Calculated properties

Formula, Symmetry, System, Method, Remark, Result
monoclinic Al2PAs, Cm, "Ga_Al defect (next to 1 As and 3 P), under -3.6% of biaxial strain in the (11-20) plane ({110} on the underlying cubic axes), 1 in 18", DFT (PBEsol), -, calculated widest gap near the Fermi level 0.667 eV; calculated gap between filled and empty levels 0.667 eV
trigonal Ge3C, P3m1, -, DFT (r2SCAN), -, density of states within about 0.2 eV of the Fermi level 0.165 states/eV per atom; mean Fermi velocity 4.722 10⁵ m/s
MgZnO2, Pmn21, "(100) surface, 6.5 Å film", PET-MAD-S 1.6 (machine-learned potential), -, surface energy 1.34 J/m²
Sn2Si5Ge7, Imm2, "neutral Ge vacancy (site 2 of 4), 28-atom cell", DFT (PBEsol), -, calculated gap between filled and empty levels 0.000 eV
trigonal InGaNSb, P3m1, -, DFT (PBEsol), -, lattice constant a 3.864 Å; lattice constant c 6.602 Å; density 6.231 g/cm³; mean distance to the nearest neighbour 2.183 Å; shortest distance between two atoms 1.936 Å
tetragonal Ti5NbRu6, I4/mmm, "V_Ti^0 defect (site 2 of 3), 24-atom cell, from the pure elements", DFT (PBEsol), -, defect formation energy 3.55 eV
trigonal CdGeN2, P3m1, "(11-20) slab, 4.9 Å film", WC, doubtful: it includes the strain energy of another functional's geometry, surface energy 0.99 J/m²
r-BN, R3m, "two-dimensional (2D) nanosheet, 3 layers", TPSS, doubtful, ionization potential 5.57 eV
γ-P3N5, Imm2, "(1 0 0) slab, 3.9 Å film", WC, -, electron affinity 4.79 eV
Sr4InBi, P4mm, -, DFT (r2SCAN), doubtful, density of states within about 0.4 eV of the Fermi level 0.669 states/eV per atom
cubic Cs3RbH4, Pm-3m, -, DFT (PBEsol), -, longitudinal speed of sound in a polycrystal 2.486 km/s; transverse speed of sound in a polycrystal 1.509 km/s; elastic Debye temperature 160.3 K
monoclinic InGaAl2O6, Cm, -, DFT (LDA), -, hole mass (harmonic mean over directions) 1.032 m_e; shear modulus (Hill average) 41.67 GPa; Young's modulus (Hill average) 114.3 GPa; highest zone-centre vibration of the computed cell 849.9 cm⁻¹